Simulation summary

- RbTlSiSe3 [C2/m]: r²SCAN+rVV10 calculated smallest direct gap 2.47 eV, calculated E_g (with SOC) 2.10 eV
- PdPt9Al2 [P4/mmm]: r²SCAN D(E_F) 0.85 per eV per atom
- ScPt2Zn4 [P42/mnm]: r²SCAN Zn quadrupolar coupling constant C_Q (absolute value) 17.0 MHz, highest-frequency Zn NQR line 5.05 MHz
- Sr2PbF8 [Cm]: r²SCAN electron effective mass along a direction 6° from [001] 0.80 m_e, m_n* at 6° to the bc-plane normal 1.0 m_e, m_e* along b 1.5 m_e